Formula, Symmetry, Case, Method, Remark, Result
(310) Ta3Pd surface, "Pm-3n, #223", -, r2SCAN, -, electron work function 4.08 eV
Ga2AlN3, "Cmc21, #36", -, r2SCAN+rVV10, -, theoretical density 5.25 g/cm^3; energy above the convex hull of competing phases 1 meV per atom; cohesive energy 5.07 eV/atom
rhombohedral erbium oxide fluoride, -, -, r2SCAN, -, formation enthalpy -4.27 eV/atom
Ti6GaSi, P-6m2, -, r2SCAN, -, bulk modulus K 133 GPa
Nb2C, P-3m1, (01-11) surface, r2SCAN, -, electron work function 4.33 eV
Ca2DyRuO6, C2/m, (111) surface, r2SCAN+rVV10, about 0.8 eV less on a face of like energy; 4f levels left out, semilocal EA 4.22 eV; VBM depth below vacuum (semi-local functional) 5.35 eV
(1-10) Pb15Tm8CdSb8O48 surface, "P1, #1", -, r2SCAN, -, surface formation energy 0.83 J/m2
ScSbS3, P21/m, interstitial Sb, the study of a defect in HSE06 (with r2SCAN+rVV10's lattice and size correction), -, depth of the defect donor level from the conduction band edge (HSE06 hybrid functional) 0.56 eV; E_A − E_VBM of the defect (HSE06) 0.73 eV; HSE06 energy separation between the deepest defect level and the nearest band edge 0.56 eV
(001) CdSnGeAsP surface, "P1, #1", -, r2SCAN, -, surface formation energy 0.57 J/m2
FePt3Be2, "P4/mmm, #123", -, r2SCAN, -, bulk modulus K 224 GPa
ScPuO4, "R-3m, #166", -, r2SCAN, -, formation enthalpy -3.38 eV/atom
barium orthothiosilicate (Ba2SiS4), "P21/m, #11", (10-1)-oriented surface, r2SCAN+rVV10, -, surface formation energy 0.40 J/m2
chalcopyrite copper aluminium ditelluride, -, -, HSE06, -, total magnetic moment per atom 0.00 Bohr magnetons per atom
(103) Ti3PdZn2 surface, "P4mm, #99", -, r2SCAN, -, surface formation energy 1.87 J/m2
BaPb2Cl6, "P-31m, #162", -, G0W0@r2SCAN, -, one-shot GW band gap 5.83 eV
MgGa2SnN4, "I-42m, #121", -, a search for surface states (r2SCAN+rVV10), may differ on a face or cut of like energy, semilocal-DFT surface bandgap 1.21 eV
strontium zirconium oxide (SrZrO3), "Pnma, #62", -, "the study of doping limits (r2SCAN, against HSE06's band edges)", -, depth of the n-type pinning level below the bottom of the conduction band -0.36 eV
(11-21) WNiP surface, "P-62m, #189", non-spin-polarized, r2SCAN, -, surface formation energy 1.71 J/m2
Pt7Au, "Fm-3m, #225", aluminum at an interstitial site (Al(i)), r2SCAN, sensitive to the k-mesh, binding energy of an extra aluminum atom to the host lattice -0.29 eV; voltage on addition of one Al atom -0.10 V
BiSbS3, "Pnma, #62", substitutional hafnium impurity at the bismuth site (Hf(Bi)), "the study of a defect (r2SCAN+rVV10, against HSE06's band edges)", -, "defect formation energy E_f (E_F at midgap, most favorable chemical potentials) 0.38 eV"
La2(CN2)3, "C2/c, #15", -, r2SCAN+rVV10, -, rigidity modulus 35 GPa; Young's modulus of elasticity 93 GPa
Bi3AsSe3, P21/m, -, HSE06, -, theoretical direct band gap 0.71 eV
Sc3Ir, Pnma, -, r2SCAN, -, degree of elongation of the equilibrium particle shape 1.04; equilibrium crystal shape (ECS) flatness 1.011; percentage of total facet area from the dominant form in the equilibrium morphology 19 %; average surface energy γ_avg of the Wulff particle 1.42 J/m2; E_f of a 5 nm nanoparticle -0.429 eV/atom; particle sphericity from the Wulff construction 0.97
Pt2Zn11, I-43m, no spin, r2SCAN, -, cell volume per atom 14.2 A^3/atom